Si: silicon with 3 Au added and 1 Si removed, in charge state −1, structure 6f004b by PBEsol → energy relative to the starting structure 0.00 eV